DFT results

r2SCAN+rVV10 predicts that a neutral Cu interstitial in Ga2PbBr6 (R3) (36-atom cell) has a calculated widest band gap in the vicinity of the Fermi level of 1.870 eV and a calculated ε(lowest unoccupied) − ε(highest occupied) of 0.000 eV.

r²SCAN predicts that the point defect Cd_Cu (next to 4 Au, 4 Cu and 4 Zn) in Au₂Cu₃Zn₃ (Pmmm, No. 47) (1 in 12) (remark: doubtful) has an electronic density of states near the Fermi level (within about 0.4 eV) of 0.251 states/eV per atom.

EAM (force field) predicts that the AgAu₃(112̄0) surface (P6̄m2, No. 187) (8.6 Å film) has a γ_surf of 1.10 J/m^2.

r2SCAN+SOC gives Al₄Ba₂Ga₃Zn (P4̄m2, No. 115) an electronic density of states near the Fermi level (within about 0.4 eV) of 0.271 states/eV per atom.

r²SCAN predicts that Ag₃CuSr₄Zn₂ (Cm, No. 8) has an electronic density of states near the Fermi level (within about 0.4 eV) of 0.506 states/eV per atom, a highest Γ-point phonon frequency of the simulation cell of 200.4 cm⁻¹ and a ΔH_mix relative to Sr₂Cu₂Zn (Immm) and Sr₂Ag₂Zn (Immm) of 2.112 meV atom⁻¹.

r2SCAN+SOC predicts that the point defect V_Al⁰ (site 2 of 2) in AlGaIn₂Sb₄ (Pm, No. 6) (32-atom cell, from the pure elements) (remark: doubtful: it includes the strain energy of another functional's geometry) has a formation energy E_f of 2.49 eV.

r²SCAN gives the point defect V_Y⁰ in Fe₄Ga₄Y₃ (I4̄2m, No. 121) (33-atom cell) (remark: doubtful: the cells may differ in a second way, such as a distortion that only some of them made, so their differences needn't come from the stated change) a total spin magnetic moment of the cell of 27.83 μ_B and a largest local spin magnetic moment μ_spin of 2.607 μ_B.

r²SCAN predicts that the AsGa₂In₂P₃(112̄0) surface (P3m1, No. 156) (4.0 Å film) has an ionization potential (IP) of 5.82 eV.